gas-phase reaction SiMe3(NEtMe) → SiMe2(NEtMe) + Me by PBE0-D3(BJ) → reactant Si-C distance to the leaving group 1.878 Å, total WMBO to the leaving ligand 0.84, relaxed force constant (1/compliance constant) of the scissile bond 275 N/m, q_Bader(leaving ligand) in the reactant -0.72 e, De to unrelaxed fragments 416 kJ/mol
the gas-phase reaction Si(nBu)F3 → SiF3 + nBu by PBE0-D3(BJ) → reactant Si-C distance to the leaving group 1.832 Å, total WMBO to the leaving ligand 0.85, relaxed force constant (1/compliance constant) of the scissile bond 324 N/m, q_Bader(leaving ligand) in the reactant -0.65 e, De to unrelaxed fragments 445 kJ/mol
gas-phase reaction SiMe3(vinyl) → SiMe3 + vinyl by PBE0-D3(BJ) → reactant Si-C distance to the leaving group 1.869 Å, total WMBO to the leaving ligand 0.87, relaxed force constant (1/compliance constant) of the scissile bond 291 N/m, q_Bader(leaving ligand) in the reactant -0.73 e, De to unrelaxed fragments 438 kJ/mol
gas-phase reaction Si(iPr)(OMe)3 → Si(OMe)3 + iPr by PBE0-D3(BJ) → reactant Si-C distance to the leaving group 1.861 Å, total WMBO to the leaving ligand 0.80, relaxed force constant (1/compliance constant) of the scissile bond 293 N/m, q_Bader(leaving ligand) in the reactant -0.69 e, De to unrelaxed fragments 408 kJ/mol